Within r2SCAN+rVV10 with HSE06 band edges, the point defect Alᵢ in InP (at the allowed chemical potentials that minimize its formation energy) is found to have a formation energy with the Fermi level at midgap of 2.63 eV.

Ti vacancy in half-Heusler TiPtGe in F-43m (in the growth that favours it most) was studied in r2SCAN with HSE06 band edges, where its formation energy with the Fermi level at midgap equals 2.07 eV.

The point defect Sᵢ in 4H-SnS₂ (at the allowed chemical potentials that minimize its formation energy) was studied in r2SCAN+rVV10 with HSE06 band edges (remark: further charges may be stable), where its formation energy with the Fermi level at midgap equals 1.20 eV.

Ag vacancy in AgCu2SbS4 in I-42m (in the growth that favours it most) was studied in r2SCAN with HSE06 band edges (remark: further charges may be stable), where its formation energy with the Fermi level at midgap equals 0.41 eV.

Within r2SCAN with HSE06 band edges, the point defect Li_Zn in ZnRb₂H₄ in Pnma, no. 62 (Δμ from equilibrium with the host's decomposition products) is found to have a formation energy with the Fermi level at midgap of 1.55 eV.

N vacancy in ScWN3 in P21/m (site 2e at 0.78 0.25 0.76, in equilibrium with the phases into which the crystal would decompose) was studied in r2SCAN with HSE06 band edges (remark: further charges may be stable), where its formation energy with the Fermi level at midgap equals 1.38 eV.

Within r2SCAN+rVV10 with HSE06 band edges, the point defect I_Se in In₂BiSe₄ in P4/nnc, no. 126 (at the allowed chemical potentials that minimize its formation energy) (remark: further charges may be stable) is found to have a formation energy with the Fermi level at midgap of 0.93 eV.

Within r2SCAN with HSE06 band edges, iron on the dysprosium site in DyBi$_{2}$O$_{4}$I in P4/mmm, tetragonal (under the most favorable growth conditions for the defect) is found to have a formation energy with the Fermi level at midgap of 1.84 eV.